First-principles data

With MACE-MPA-0 (machine-learned potential), we obtain for Pt6GaAl (space group P4/mmm) (at 1.5 GPa) a cell volume per atom of 15.1 A^3/atom.
With DFT-r2SCAN, we obtain for Hg3Cd (space group P63/mmc) a cell volume per atom of 25.4 A^3/atom.
Calculations on Be2Hf2AlSb (space group P-6m2) (+1.6% biaxial strain in the (0001) plane) with PET-OMAD-S (machine-learned potential) yield a cell volume per atom of 16.2 A^3/atom.
Calculations on In4Se3S (space group P3m1) with SevenNet-l3i5+D3(BJ) (machine-learned potential) yield a cell volume per atom of 29.0 A^3/atom.
With DFT-PBE, we obtain for CoPdNi2 (space group R3m) a cell volume per atom of 12.2 A^3/atom.
Calculations on ScAlN2 (space group C2/m) with PET-OMat-S+D3(BJ) (machine-learned potential) yield a cell volume per atom of 11.5 A^3/atom.
With DFT-PBE, we obtain for InAl5N6 (space group Cm) a cell volume per atom of 11.5 A^3/atom.
With DFT-PBE, we obtain for BNO4 (space group P3121) a cell volume per atom of 7.8 A^3/atom.